DFT results

[r2SCAN+rVV10] hydroxylated β-Ga2O3(010) surface (5.8 terminal OH nm⁻², 5.8 bridging OH nm⁻²), reaction O-H* + AlMe3 → O-AlMe2* + CH4 (first ligand exchange), surface supercell of 1.37 nm²: length of the new Al-O bond in the product = 1.82 Å